[HSE06 (relaxed in HSE06)] N_O defect in a-In-Ga-Zn-O with a cation ratio of In:Ga:Zn = 2:1:1, threefold O site in the pristine host, with Ga at 1.87 Å and In at 2.05 and 2.14 Å (remark: a learned potential made the glass; not checked against measurements, and a related check on crystals missed; one site in one model): effective correlation energy U = 0.94 eV
[r2SCAN] interstitial H near the interface of nitrided SiO2 on the polar faces of 4H-SiC, 3.5 Å into the amorphous SiO2 from interface 1, the Si face, (0001), of 4H-SiC against nitrided SiO2, bonded to 1 O at charge +1, bonded to 1 Si at charge -1 (remark: one site in one model; its depth differs with its charge; the same calculation in HSE06 missed its lab check): effective correlation energy U_eff at charge state 0 = -1.31 eV
[HISS] O interstitial in amorphous In-Ga-Zn-O (In:Ga:Zn = 1:2:1), site where the defect of charge 0 relaxes into a peroxide species, one O with Ga and Zn neighbors at 1.97 and 2.06 Å, its partner with In neighbors at 2.15 and 2.16 Å (remark: a learned potential made the glass; not checked against measurements, and a related check on crystals missed; a single hole may be bound too weakly; one site in one model): effective correlation energy U = -1.54 eV
[HSE06 (relaxed in HSE06)] peroxide defect (q = +2) formed by hole self-trapping in amorphous In-Zn oxide with In:Zn = 1:2, on atoms within a few Å of an O site at the top of the valence band, originally bonded to Zn at 1.91 Å, Zn at 2.00 Å, In at 2.11 Å, Zn at 2.40 Å (remark: a learned potential made the glass; not checked against measurements, and a related check on crystals missed; one site in one model): effective correlation energy U = -0.44 eV
[r2SCAN] interstitial O in amorphous InGaZnO4 (cooled at 270 K/ps), at a site where it rests at charge 0 as a peroxide ion, with O bonded to Ga at 2.05 Å, and O bonded to Zn at 1.98 Å, In at 2.28 Å, In at 2.29 Å (remark: a learned potential made the glass; not checked against measurements, and a related check on crystals missed; a single hole may be bound too weakly; one site in one model; includes a lasting rearrangement of the glass; a lower form of another sort isn't counted): effective correlation energy U = -0.25 eV
[HSE06] vacant O site near the boundary between non-crystalline HfO2 and non-crystalline Al2O3, layer: amorphous HfO2, distance from interface 2: 5.2 Å, bonded atoms: 4 Hf (remark: one site in one model; this method missed its lab check): effective correlation energy U_eff at charge state 0 = 1.12 eV, effective correlation energy U_eff at charge state -1 = 0.31 eV
[HSE06] regular Si atom (as a self-trapping site) near the interface of monoclinic HfO2(001) on amorphous SiO2, layer: amorphous SiO2, distance from interface 1: 0.6 Å, bonded atoms: 4 O (remark: one site in one model; the carrier is trapped on other atoms nearby; this method missed its lab check): effective correlation energy U_eff at charge state +1 = -0.35 eV, effective correlation energy U_eff at charge state 0 = 4.71 eV
[HISS] SiO2 on Si(001), Si dangling bond (backed by three Si, a model of the Pb1 centre) near the interface, 0.7 Å on the silicon side of interface no. 2 (remark: one site in one model; the same calculation in HSE06 failed its lab check): effective correlation energy U_eff at charge state 0 = 1.34 eV
[r2SCAN] O interstitial in amorphous In-Ga-Zn-O (In:Ga:Zn = 2:3:1), at a site where it rests at charge 0 as a peroxide ion, with O bonded to Ga at 1.94 Å, In at 2.25 Å, Ga at 2.29 Å, and O bonded to In at 2.21 Å, In at 2.35 Å (remark: a learned potential made the glass; not checked against measurements, and a related check on crystals missed; a single hole may be bound too weakly; one site in one model; a lower form of another sort isn't counted): effective correlation energy U = -0.78 eV
[DD-PBE0] N_O in amorphous In-Ga oxide (In:Ga = 2:1), 4-fold O site, pre-defect In–O distances 2.12/2.15/2.24/2.26 Å (remark: a learned potential made the glass; not checked against measurements, and a related check on crystals missed; a single hole may be bound too weakly; one site in one model): effective correlation energy U = -0.50 eV
[DD-PBE0] N_O defect in a-In-Ga-Zn-O with a cation ratio of In:Ga:Zn = 1:1:2, O site, d(Ga–O) = 1.86, 1.88 Å and d(Zn–O) = 1.99 Å in the defect-free cell (remark: a learned potential made the glass; not checked against measurements, and a related check on crystals missed; a single hole may be bound too weakly; one site in one model; includes a lasting rearrangement of the glass): effective correlation energy U = 0.87 eV
[r2SCAN] N_O in amorphous In-Ga oxide (In:Ga = 3:1), O site with Ga–O = 1.93 Å and In–O = 2.14, 2.16, 2.27 Å before defect formation (remark: a learned potential made the glass; not checked against measurements, and a related check on crystals missed; a single hole may be bound too weakly; one site in one model): effective correlation energy U = -0.45 eV
[HSE06 (relaxed in HSE06)] N_O in amorphous In-Zn oxide (In:Zn = 1:1), 4-fold O site, pre-defect In–O distances 2.10/2.14/2.17/2.18 Å (remark: a learned potential made the glass; not checked against measurements, and a related check on crystals missed; one site in one model): effective correlation energy U = -0.95 eV
[HSE06] O2 molecule at an interstitial site in amorphous InGaZnO with an In:Ga:Zn ratio of 1:4:1, at a site beside a void where it rests at charge 0 as a triplet O2 molecule, with O bonded to Zn at 2.37 Å, and O bonded to Zn at 2.50 Å (remark: a learned potential made the glass; not checked against measurements, and a related check on crystals missed; one site in one model): effective correlation energy U = 0.72 eV
[HISS] O-vacancy defect near the interface between HfSiO4 and Si(001), within the amorphous HfSiO4 layer, 0.4 Å from its boundary with the upper (001) face of Si (interface 1), 1 Hf and 1 Si in the site's first coordination shell (remark: one site in one model; a lower structure may be missing; the same calculation in HSE06 missed its lab check): effective correlation energy U_eff at charge state +1 = 0.05 eV
[HISS] vacant O site near the boundary between non-crystalline HfO2 and non-crystalline InGa3Zn2O8, d = 6.3 Å from interface 2 into a-InGa3Zn2O8, first shell 3 Ga / 1 Zn (remark: one site in one model; a nearby site is lower; a lower state of another sort isn't counted; a lower structure may be missing; the same calculation in HSE06 missed its lab check): effective correlation energy U_eff at charge state +1 = -1.10 eV
[HISS] O_i near the a-Al2O3/a-InGaZn4O7 interface, defect bonded to 2 Al and 1 In at q = +1 and to 2 Al and 1 In at q = -2, located in amorphous Al2O3 1.4 Å from interface 2 (remark: one site in one model; the defect moves or rebonds away from this site; its depth differs with its charge; the same calculation in HSE06 missed its lab check): effective correlation energy U_eff at charge state 0 = 1.08 eV, effective correlation energy U_eff at charge state -1 = -0.80 eV
[HISS] N_O in amorphous Ga-Zn oxide (Ga:Zn = 5:1), O site, d(Ga–O) = 1.80, 1.83 Å and d(Zn–O) = 2.03 Å in the defect-free cell (remark: a learned potential made the glass; not checked against measurements, and a related check on crystals missed; a single hole may be bound too weakly; one site in one model): effective correlation energy U = 0.26 eV
[r2SCAN] H_i near the a-Al2O3/a-SiO2 interface, depth of 3.5 Å in amorphous SiO2 from interface 2, 1 O neighbor(s) in charge state +1, 2 Al neighbor(s) in charge state -1 (remark: one site in one model; not converged with the cell's size; its depth differs with its charge; the same calculation in HSE06 missed its lab check): effective correlation energy U_eff at charge state 0 = -2.88 eV
[TASK] •Ga≡N3 defect near the interface of Si3N4 on polar-face GaN, 0.6 Å inside GaN from interface 1, Si3N4/GaN on the (0001) Ga face (remark: one site in one model; the same calculation in HSE06 failed its lab check on Si and SiC): effective correlation energy U_eff at charge state 0 = 0.76 eV
[DD-PBE0] an interstitial O2 molecule in amorphous In-Ga-Zn oxide (In:Ga:Zn = 5:1:6), at a site beside a void where it rests at charge 0 as a triplet O2 molecule, with O bonded to no metal, and O bonded to no metal (remark: a learned potential made the glass; not checked against measurements, and a related check on crystals missed; one site in one model): effective correlation energy U = 0.98 eV
[TASK] O vacancy near the SiO2/polar-GaN interfaces, 4.1 Å from the N-face GaN (000-1) interface (interface 2) into the amorphous SiO2, bonded to 2 Si (remark: one site in one model; the same calculation in HSE06 missed its lab check): effective correlation energy U_eff at charge state +1 = -0.46 eV
[TASK] interstitial H near the interface of GeO2 on Ge(001), 3.7 Å into the amorphous GeO2 from interface 1, bonded to 1 O at charge +1, bonded to 1 O at charge -1 (remark: one site in one model; the H stays a proton, with its electrons on the stack's own atoms; the same calculation in HSE06 missed its lab check): effective correlation energy U_eff at charge state 0 = 0.31 eV
[TASK] missing O atom near the interface of amorphous SiO2 with amorphous InGaZnO4, atomistic model 2, d = 0.5 Å from interface 2 into a-SiO2, first shell 1 Si / 2 Zn (remark: one site in one model; includes a wider rearrangement of the stack; not converged with the cell's size; the same calculation in HSE06 missed its lab check): effective correlation energy U_eff at charge state +1 = -1.93 eV
[HISS] N_O in amorphous Ga-Zn oxide (Ga:Zn = 1:5), O site with Ga–O = 1.87 Å and Zn–O = 2.02, 2.03, 2.12 Å before defect formation (remark: a learned potential made the glass; not checked against measurements, and a related check on crystals missed; a single hole may be bound too weakly; one site in one model): effective correlation energy U = 0.49 eV
[r2SCAN] N on O's site in amorphous In-Zn oxide (In:Zn = 1:5), at an O site originally bonded to Zn at 2.02 Å, Zn at 2.04 Å, Zn at 2.05 Å, In at 2.30 Å (remark: a learned potential made the glass; not checked against measurements, and a related check on crystals missed; a single hole may be bound too weakly; one site in one model): effective correlation energy U = -0.02 eV
[HISS] molecular O2 interstitial defect in amorphous InZnO (In/Zn = 2/1), cavity-adjacent position occupied in the 0 charge state by spin-triplet O2, both O atoms uncoordinated by metal (remark: a learned potential made the glass; not checked against measurements, and a related check on crystals missed; one site in one model): effective correlation energy U = 0.79 eV
[r2SCAN] interstitial H near the interface of SiO2 on Si0.75Ge0.25(001) strained to Si, 2.0 Å into the amorphous SiO2 from interface 2, bonded to 1 O at charge +1, bonded to 1 H at charge -1 (remark: one site in one model; the defect moves or rebonds away from this site; its depth differs with its charge; the same calculation in HSE06 missed its lab check): effective correlation energy U_eff at charge state 0 = 0.05 eV
[HSE06] N-vacancy defect near the interface between Si4O5N2 and Si(001), layer: amorphous Si4O5N2, distance from interface 1: 4.1 Å, bonded atoms: 3 Si (remark: one site in one model; the defect moves or rebonds away from this site; includes a wider rearrangement of the stack; this method missed its lab check): effective correlation energy U_eff at charge state 0 = -0.27 eV
[HSE06] interstitial O in amorphous In-Ga-Zn oxide (In:Ga:Zn = 3:2:1), at a site where it rests at charge 0 as a peroxide ion, with O bonded to Ga at 1.97 Å, Ga at 2.02 Å, Zn at 2.15 Å, and O bonded to In at 2.18 Å, Zn at 2.24 Å (remark: a learned potential made the glass; not checked against measurements, and a related check on crystals missed; a single hole may be bound too weakly; one site in one model): effective correlation energy U = -1.07 eV
[HISS] interstitial hydrogen near the Si3N4/Si(001) heterointerface, interface 2, 1.6 Å deep in Si, 2 bonded Si neighbours when charged +1, 1 when charged -1 (remark: one site in one model; the same calculation in HSE06 missed its lab check): effective correlation energy U_eff at charge state 0 = -0.13 eV
[r2SCAN] Ag_i near the a-HfO2/a-In3GaZn2O8 interface, 0.5 Å into the amorphous In3GaZn2O8 from interface 2, bonded to 4 O at charge +3, bonded to 3 O + 1 Zn at charge +1 (remark: one site in one model; includes a wider rearrangement of the stack; the same calculation in HSE06 missed its lab check): effective correlation energy U_eff at charge state +2 = 0.22 eV